When a hydroxyl's O at interstitial H (charge +1) in amorphous InGaZnO4 of low density (4.75 g/cm³) is calculated with r2SCAN with half a core hole (remark: such values missed their lab check; a learned potential made the glass; some sites aren't minima in HSE06; some sites include a lasting rearrangement of the glass), the O K-edge onset shift relative to the same atom without the defect, averaged over 33 sites is 2.19 eV, the defect-induced shift of the O K-edge XAS onset for the same atom (lowest of 33 sites) is 1.38 eV, the highest value over 33 sites of the oxygen K-edge X-ray absorption onset shift, referenced to the same atom without the defect is 3.21 eV, the standard deviation (1σ) of the O K-edge absorption onset shift over 33 sites is 0.44 eV, the O K-edge XANES onset energy shift with respect to the same atom in the defect-free host, averaged over the 4 sites where the absorber is bonded to 1 Ga and 1 Zn is 1.95 eV and the shift of the O K-edge absorption onset relative to the same atom without the defect, mean over the 4 sites bonded to 2 In is 2.11 eV.